Calculated properties

We ran DFT (PBEsol) on the (010) facet of Ga3BNAs3 in Cm, No. 8 (t_film = 5.5 Å) and found that its ionization energy is 5.00 eV. We ran DFT (PBEsol) on the (010) facet of barium manganese tetrafluoride in Cmc21, No. 36 (t_film = 22.6 Å) (remark: not the ground state) and found that its ionization energy is 3.84 eV. When a sheet of Zr2Se3Te in Cc (2 layers) is calculated with HSE06+D3, the ionization energy is 5.66 eV. When the (100) surface of SiGe in C2 (7.9 Å film, hydrogen-capped) is calculated with MS-PBEl, the ionization energy is 5.14 eV. We ran r2SCAN meta-GGA on the (101) facet of SrYSe2F in P4/nmm, No. 129 (t_film = 7.8 Å) and found that its ionization energy is 4.23 eV. When the (110) facet of ordered SnS0.2Se0.8 in C2/m, No. 12 (t_film = 7.9 Å) is calculated with HSE06 hybrid DFT, the ionization energy is 4.73 eV. When a sheet of ZnTeMoO6 in P21212 (2 layers) is calculated with rVV10, the ionization energy is 8.09 eV. We ran DFT (PBEsol) on the (11-20) facet of RbTlZn2Sb2 in P-3m1, No. 164 (t_film = 9.0 Å) and found that its ionization energy is 3.76 eV. When the (010) surface of HgZnS2 in Cm (5.9 Å film) is calculated with HISS, the ionization energy is 6.71 eV. When the (001) facet of Ra2GeO4 in I4/mmm, No. 139 (t_film = 13.3 Å) is calculated with r2SCAN meta-GGA, the ionization energy is 2.81 eV. We ran DFT-LDA on the (001) facet of scheelite-type calcium molybdenum oxide (t_film = 8.5 Å) and found that its ionization energy is 7.75 eV. When a sheet of Bi2O2ClBr in P4mm (2 layers) is calculated with r2SCAN+rVV10 (remark: doubtful), the ionization energy is 7.46 eV. We ran DFT (PBEsol) on the (001) facet of TlO4Br in Pnma, No. 62 (t_film = 3.8 Å) and found that its ionization energy is 7.47 eV. We ran HISS on a 2D slab of FePb2C6N6 in P-3, No. 147 (1L) and found that its ionization energy is 6.05 eV. We ran HSE06 hybrid DFT on the (100) facet of Cs2SnBrI3 in Immm, No. 71 (t_film = 5.8 Å) and found that its ionization energy is 5.06 eV. When the (100) facet of CsTlCu2Cl4 in I222, No. 23 (t_film = 11.1 Å) is calculated with r2SCAN meta-GGA, the ionization energy is 5.31 eV. We ran r2SCAN+rVV10 on the (010) facet of lapieite (CuNiSbS3) (t_film = 11.1 Å) and found that its ionization energy is 5.33 eV. In the lab, CuI (F-43m) shows an ionisation energy of 6 eV (photoemission threshold). When the (110) surface of gamma-CuI in F-43m (10.5 Å film) is calculated with r2SCAN meta-GGA, the ionization energy is 4.81 eV. When a 2D slab of Ca2HgBr6 in C2/m, No. 12 (4-layer slab) is calculated with HSE06+D3(BJ), the ionization energy is 7.86 eV. When the (100) facet of ordered AlP0.4As0.6 in C2, No. 5 (t_film = 4.4 Å) is calculated with HISS+SOC, the ionization energy is 5.25 eV. We ran DFT-LDA on the (11-20) facet of Al2B3P4As in R3m, No. 160 (t_film = 3.5 Å) and found that its ionization energy is 5.54 eV. When the (001) surface of BaCrO4 in Cmcm (4.0 Å film) is calculated with TASK, the ionization energy is 6.88 eV. When the (100) facet of alpha-dimagnesium tricarbide (t_film = 15.8 Å) is calculated with DFT-LDA, the ionization energy is 4.80 eV. We ran HSE06 hybrid DFT on the (010) surface of Ge6SiC in Cm (9.4 Å film) and found that its ionization energy is 4.83 eV. When a 2D slab of ordered GaTe0.375Se0.625 in Cm, No. 8 (1L) is calculated with r2SCAN+D3(BJ) (remark: doubtful), the ionization energy is 5.78 eV. We ran TASK on a sheet of Bi3SbS2Te4 in Pm (2 layers) (remark: doubtful) and found that its ionization energy is 4.73 eV. When the (110) facet of Ca2RuRhO6 in C2/m, No. 12 (t_film = 8.9 Å) is calculated with HSE06 hybrid DFT (remark: doubtful), the ionization energy is 5.40 eV. When a 2D slab of zinc molybdenum oxide in C2/c, No. 15 (2-layer slab) is calculated with HSE06 hybrid DFT, the ionization energy is 8.82 eV. We ran r2SCAN meta-GGA on the (100) facet of Sr2ScO3Cl in P4/nmm, No. 129 (t_film = 8.1 Å) and found that its ionization energy is 5.10 eV. When the (100) facet of ordered InP0.8As0.2 in I-4, No. 82 (t_film = 14.0 Å) is calculated with DFT (PBEsol), the ionization energy is 4.61 eV. We ran HSE06 hybrid DFT on arsenic replacing sulfur (site 2 of 2) in a sheet of Mo3S2Se4 (As doping level: 16.7%) (remark: doubtful) and found that its ionization energy is 5.66 eV. When the (110) surface of Cs3IrH6 in Fm-3m (6.3 Å film) is calculated with TM, the ionization energy is 2.64 eV.